## CdCl2-type MgCl2, atomically thin sheet, N = 4 layers
HSE06+D3 results
average distance from each atom to its closest neighbor: 2.499 Å
thickness between the outermost atoms: 20.80 Å
avg. interlayer spacing: 6.026 Å

## MgAg2GeSe4 [No. 82], Pb atom occupying an Ag lattice site (Pb_Ag) (site 2 of 2), sublattice concentration 1/8
r2SCAN meta-GGA results
lattice parameter a: 6.170 Å
unit-cell edge length c: 11.20 Å
average bond length at the dopant site (4 nearest neighbors): 2.926 Å
atomic volume change ΔΩ/Ω0: 3.121 %

## anti-K2NiF4-type K4OBr2, (100) face, 7.7 Å slab
vdW-DF2 results
conduction band minimum below the vacuum level: 2.63 eV

## Mg2Cd3Se2Te3 [No. 44], neutral Cd vacancy defect (Vac_Cd) (site 1 of 3), 30-atom cell, μi = μi(pure element)
DFT (PBEsol) results
remark: doubtful
E_form: 3.04 eV

## Ca2Rh [I4/mcm], (101) surface, 9.2 Å film
r2SCAN meta-GGA results
average distance from each atom to its closest neighbor: 2.801 Å
z_max − z_min of the slab's atomic positions: 7.691 Å
minimum distance between any two atoms: 2.657 Å

## HfMo2CrN4 [No. 6], neutral Hf vacancy defect (Vac_Hf) (site 2 of 2), 32-atom supercell
DFT (PBEsol) results
density of electronic states g(E) within roughly 0.4 eV on either side of the Fermi level: 0.477 states/eV per atom
spin polarisation in the vicinity of the Fermi level: 3.81 %
net spin magnetisation per cell: 0.417 μ_B
maximum site-projected spin moment: 1.892 μ_B

## Al5P3As2 [No. 5], (100) face, 13.2 Å slab
DFT-LDA results
calculated bandgap energy: 0.37 eV

## Cs2AuH5 [No. 107], Rb atom occupying a Cs lattice site (Rb_Cs), sublattice concentration 1/8
HSE06 hybrid DFT results
calculated HOMO-LUMO gap: 2.284 eV

## Zr3NbAl12 [P4mm], neutral Zr-on-Al antisite (site 1 of 8), 64-atom cell, from the pure elements
r2SCAN meta-GGA results
E_form: 0.79 eV

## Pd5AuAl6 [No. 10], (001) face, 19.5 Å slab
HSEsol results
remark: doubtful: it includes the strain energy of another functional's geometry
surface energy per unit area: 1.47 J/m²

## InGa3Se3S, sheet
r2SCAN meta-GGA results
ionization energy: 6.14 eV

## Mg2Ga2S2Se3, Cl atom occupying a S lattice site (Cl_S) in a sheet, 25% Cl doping
DFT-LDA results
remark: doubtful: the k-mesh, or the interpolation on it, may be too coarse
work function: 4.39 eV

## GaF3, thin film exposing the (10-10) face, around 7 angstroms thick, outermost fluorine swapped out for chlorine
DFT (PBEsol) results
conduction band minimum below the vacuum level: 4.65 eV

## Hf4IrAs [No. 124], P atom occupying an As lattice site (P_As), sublattice concentration 1/4
HSE06 hybrid DFT results
density of electronic states g(E) within roughly 0.4 eV on either side of the Fermi level: 0.653 states/eV per atom

## Hf5ZrS3 [R3]
RPA@r2SCAN results
alloy formation enthalpy from the P-3m1 parent compounds Zr2S and Hf2S: -0.787 meV/atom

## Cr3C2 [No. 167], W atom occupying a Cr lattice site (W_Cr), sublattice concentration 1/24
r2SCAN meta-GGA results
density of electronic states g(E) within roughly 0.4 eV on either side of the Fermi level: 0.977 states/eV per atom

## Cu2ZnGeTeSe3 [No. 1]
PET-MAD-S 1.6 (machine-learned potential) results
speed of sound (shear waves, polycrystal): 2.140 km s⁻¹
θD^el: 250.1 K

## ZrPdNiSn [No. 216], (110) face, 6.8 Å slab
vdW-DF3-opt2 results
work function: 4.35 eV

## BaScCuSe3 [P21/m], (010) surface, 8.0 Å film
HSEsol results
conduction band minimum below the vacuum level: 2.82 eV

## GaAlNAs [P2221]
DFT (PBEsol) results
formation energy from the elements: -0.36 eV atom⁻¹

## MoSi7C8 [No. 156]
MN12-SX results
density of electronic states g(E) within roughly 0.4 eV on either side of the Fermi level: 0.076 states/eV per atom

## PtN2 [No. 205], Zr atom occupying a Pt lattice site (Zr_Pt), sublattice concentration 1/8
r2SCAN meta-GGA results
calculated largest energy gap near the Fermi level: 0.820 eV
calculated HOMO-LUMO gap: 0.820 eV

## Zr6Ni2Si5Ge [No. 1], large pair separation
DFT (PBEsol) results
remark: doubtful: the reference from which the result counts may be unsound
pairwise interaction energy ΔE_int (positive = repulsive): -0.006 eV

## MgY2 [No. 63], (001) face, 8.1 Å slab
r2SCAN+D3(BJ)-ATM results
work function: 3.48 eV

## alpha-Li3N, C atom occupying a N lattice site (C_N), sublattice concentration 1/8
DFT (PBEsol) results
substitution energy E_sub: 3.98 eV

## Fe5Sn [P-3m1], (10-10) surface, 10.6 Å film
DFT-LDA results
remark: doubtful: it includes the strain energy of another functional's geometry
surface energy per unit area: 2.89 J/m²

## CaNbO3 [No. 161], (11-20) face, 8.3 Å slab
DFT (PBEsol) results
work function: 2.93 eV

## Ni2Sn3, thin film exposing the (0001) face, around 12 angstroms thick, outermost tin swapped out for germanium
r2SCAN meta-GGA results
work function: 4.68 eV

## NiTa2O6 [No. 136], Hf atom occupying a Ni lattice site (Hf_Ni), sublattice concentration 1/4
MS0 results
net spin magnetisation per cell: 4 μ_B
maximum site-projected spin moment: 1.570 μ_B

## Sn2Ge3C [Imm2], (100) surface, 5.8 Å film
DFT (PBEsol) results
work function: 4.59 eV

## RbNaSe [No. 129]
HSEsol results
calculated bandgap energy: 2.77 eV

## CrSbS3 [No. 62], Br atom occupying a S lattice site (Br_S) (next to 2 Cr and 1 Sb), sublattice concentration 1/24
DFT (PBEsol) results
substitution energy E_sub: 0.29 eV